compound	space group	theory	average DOS within approximately ±0.2 eV of the Fermi level [states/eV per atom]	polarization-averaged intraband plasma energy [eV]	ħω_p,ab [eV]	Drude ħω_p (c-axis component) [eV]	orientationally averaged ρλ figure of merit [10⁻¹⁶ Ω m²]	in-plane ρλ product [10⁻¹⁶ Ω m²]
intermetallic LaAu2ZnGa	I-4m2, no. 119	r²SCAN	0.605	5.240	5.717	4.125	11.40	9.354